DFT results

| compound | symmetry | theory | remark | result |
|---|---|---|---|---|
| Na2TaBiO6 | R3 | DFT (PBEsol) | - | directional harmonic mean hole mass ⟨1/mh*⟩⁻¹ 3.735 m_e; isotropic shear modulus μ (Hill approximation) 67.28 GPa; Young's modulus (Voigt–Reuss–Hill average) 172.0 GPa; C11 236.0 GPa; C12 69.66 GPa |
| NaMgTeI | P3m1 | DFT (PBEsol) | - | directional harmonic mean hole mass ⟨1/mh*⟩⁻¹ 0.450 m_e; isotropic shear modulus μ (Hill approximation) 9.07 GPa; Young's modulus (Voigt–Reuss–Hill average) 24.09 GPa; C11 39.98 GPa; C12 16.28 GPa |
| Mg2CdZn2Te5 | I-4m2 | MS-PBEl | - | directional harmonic mean hole mass ⟨1/mh*⟩⁻¹ 0.334 m_e |
| Tl2Na2TiTe4 | C222 | DFT-LDA | doubtful | directional harmonic mean hole mass ⟨1/mh*⟩⁻¹ 1.106 m_e |
| BaAg2HfS4 | I222 | r2SCAN meta-GGA | - | directional harmonic mean hole mass ⟨1/mh*⟩⁻¹ 0.439 m_e; isotropic shear modulus μ (Hill approximation) 13.63 GPa; Young's modulus (Voigt–Reuss–Hill average) 36.52 GPa; highest Gamma-point phonon wavenumber of the calculated cell 363.8 cm-1; ν_VRH 0.340; speed of sound (longitudinal, polycrystalline) 3.222 km/s |
| Cu2Al2Te2SeS | P1 | DFT-LDA | - | directional harmonic mean hole mass ⟨1/mh*⟩⁻¹ 0.305 m_e; E_mix (ref. Cu2Al2SeS3 and Cu2Al2Te3Se, both C2) 16.94 meV/atom |
| CsYO2 | R-3m | r2SCAN meta-GGA | doubtful | directional harmonic mean hole mass ⟨1/mh*⟩⁻¹ 1.208 m_e |
| CdBeSSe | P3m1 | AK13 | - | directional harmonic mean hole mass ⟨1/mh*⟩⁻¹ 0.641 m_e |
| BaSr2Tl3S3Cl3 | Cm | r2SCAN+rVV10 | - | directional harmonic mean hole mass ⟨1/mh*⟩⁻¹ 0.907 m_e; highest Gamma-point phonon wavenumber of the calculated cell 225.1 cm-1; E_mix (ref. SrTlSCl and BaTlSCl, both R3m) -1.118 meV/atom |
| RbKBi2F8 | C2/m | AM05 | doubtful | directional harmonic mean hole mass ⟨1/mh*⟩⁻¹ 3.703 m_e |
| Hg2Zn3S4Se | R3m | DFT (PBEsol) | - | directional harmonic mean hole mass ⟨1/mh*⟩⁻¹ 0.179 m_e; isotropic shear modulus μ (Hill approximation) 23.49 GPa; Young's modulus (Voigt–Reuss–Hill average) 63.01 GPa; C11 94.40 GPa; C12 50.41 GPa |
| InGaAlAs3 | C2221 | r2SCAN meta-GGA | - | directional harmonic mean hole mass ⟨1/mh*⟩⁻¹ 0.157 m_e |